Simulation summary

[r2SCAN] Rh at the Σ17 (530)[001] symmetrical tilt grain boundary in body-centred cubic Mo, one solute per 0.87 nm² of boundary area (remark: not checked against measurements): free-surface segregation energy, ΔE_seg^FS, relative to substitutional solute in bulk Mo, for the lowest-energy site on either fracture surface (negative = segregation favored) = -1.49 eV
[HISS] S vacancy near the interface between amorphous SiO2 and monolayer MoS2, SiO2 on top, 1.5 Å into the monolayer MoS2 from interface 1, at a site bonded to 3 Mo, Fermi level at the VBM of monolayer MoS2, against orthorhombic S8 (remark: one site in one model; not checked against measurements): formation energy of the defect with charge q = +1 = 3.21 eV, formation energy of the defect with charge q = 0 = 3.16 eV
[r2SCAN+rVV10 with HSE06 band edges] BiSbTe3 (P2/m), vanadium replacing antimony, ordered phase of the alloy (remark: this method missed its lab check): maximum stable charge state = 0.00 e, lowest stable charge state = -1 e
[rev-vdW-DF2] (NH2 + H)/Si(100)-(2×1) with one pair on every dimer and all pairs oriented alike along the row, band of the bend of SiH bonded to three Si (8 modes per cell), 1.2 nm² surface cell (remark: not checked against measurements): per-cell infrared absorption intensity for light polarized normal to the surface = 1.7 km/mol
[r2SCAN] W2C (ditungsten carbide) (P-31m), vacancy-mediated migration of iron, replacing tungsten, with a tungsten-site vacancy as its partner (remark: this method missed its lab check): activation energy of diffusion at a fixed vacancy concentration = 2.50 eV
[r2SCAN+rVV10] a shorted capacitor of wurtzite Al0.67Sc0.33N (0001) between Ti-ended TiN(111) electrodes, 8 cation planes thick, ordered alloy with zigzag chains of the rarer cation, rock-salt TiN strained to fit the film, abrupt single-domain model, with 1/3 H added for each outermost cation at its top interface, polarized toward the top interface (remark: not checked against measurements; the electrode is strained by up to 5.6%; includes any change in the interface's reconstruction): change in total energy upon H addition to the stoichiometric interface, vs. H2 at 0 K, uncorrected = -1.03 eV per H added
[r2SCAN] zinc-blende GeSi, phosphorus at an interstitial site, ordered model, q = -1: minimum principal value of the onsite force-constant tensor Φii of the phosphorus atom = 3.4 eV/Å², on-site IFC of P (intermediate axis) = 8.8 eV/Å², maximum principal value of the onsite force-constant tensor Φii of the phosphorus atom = 19.8 eV/Å²
[r2SCAN + Kubo-Greenwood on PBEsol geometries] Al (aluminum) (Fm-3m), copper atoms randomly occupying aluminum lattice sites, defect-to-lattice-site ratio 12.0:100, frozen ions, orientationally averaged: residual electrical resistivity = 7.3 micro-ohm cm, specific residual resistivity of the defects ρ0/c = 0.61 μΩ cm per % of sites